Relaxed structures from a DFT study of the gas-phase protolysis SiCl(CH3)3 + CH3CH2OH → SiCl(CH3)2(OCH2CH3) + CH4

They can include metastable forms and fragments. Learned potentials proposed many of the starting structures.

A free molecule (4 C, 1 Cl, 11 H, 1 O and 1 Si atoms, singlet), relaxed in ωB97X-D3(BJ):
18
pbc="F F F"
C 1.416 0.164 2.557
H 1.067 1.151 2.899
H 1.52 -0.493 3.435
H 2.408 0.29 2.096
C 0.436 -0.431 1.563
H 0.781 -1.428 1.233
H -0.557 -0.561 2.03
O 0.323 0.432 0.436
Si -0.732 0.189 -0.792
C -0.486 -1.461 -1.605
H -1.211 -1.599 -2.422
H 0.53 -1.536 -2.026
H -0.627 -2.284 -0.888
C -0.578 1.623 -1.948
H -0.768 2.567 -1.415
H -1.303 1.537 -2.771
H 0.436 1.663 -2.376
Cl -2.654 0.174 -0.007
